{"formula": "Zr4N3", "sg": "#12", "xc": "PET-MAD-S 1.6 (machine-learned potential)", "bulk modulus [GPa]": 185}
{"formula": "AlSiSb", "sg": "#156", "case": "(11-20)-plane biaxial strain: +3%", "xc": "r²SCAN", "volume [Å³/atom]": 27.5}
{"formula": "Hf2CrAg", "sg": "#123", "xc": "MACE-MPA-0 (machine-learned potential)", "shear modulus (Hill average) [GPa]": 38.60, "Young's modulus (Hill average) [GPa]": 103.0, "elastic constant C11 [GPa]": 171.9, "elastic constant C12 [GPa]": 52.23, "elastic constant C13 [GPa]": 89.89, "elastic constant C33 [GPa]": 123.0}
{"formula": "Mg3LiAg2", "sg": "#123", "xc": "OFR2", "volume [Å³/atom]": 18.0}
{"formula": "Cr3Cu", "sg": "Cmmm", "xc": "PBEsol", "lowest optical phonon at the zone centre (negative if imaginary) [cm⁻¹]": 68.41}
{"formula": "SrP6", "sg": "#70", "case": "under 1 GPa pressure", "xc": "MACE-MPA-0 (machine-learned potential)", "remark": "doubtful: it relaxed to a cell whose proportions differ from the given one's by over 8%", "volume [Å³/atom]": 21.3}
{"formula": "Mg3CrN4", "sg": "C2/m", "xc": "HLE16", "mean electron mass [m_e]": 1.27}
{"formula": "Li9BiSb2", "sg": "#71", "case": "+1.5% biaxial (001) strain at constant perpendicular cell length", "xc": "HSE06", "remark": "doubtful", "mean electron mass [m_e]": 0.33}